Calculated properties

Co3ZrO5 in Pc by r2SCAN+U+rVV10 => maximum atomic magnetic moment μ_max 2.44 μB, magnetization 0.00 T, energy gain of the FM state over the most stable alternative spin configuration -57 meV per magnetic atom
tetragonal ditungsten boride in I4/mcm by r2SCAN meta-GGA => calculated bandgap energy 0.00 eV [observed: band gap = 0 eV (a metal, no gap)]
monoclinic AlRhZrO5 in Cc by r2SCAN meta-GGA => net magnetic moment μ 0.00 μB per atom
monoclinic strontium carbide in P2 by r2SCAN meta-GGA => density 3.62 g/cm3, energy relative to competing phases 60 meV per atom, cohesive energy 5.76 eV/atom [observed: SrC2 (I4/mmm): density = 3.19 g/cm³ (pycnometry)]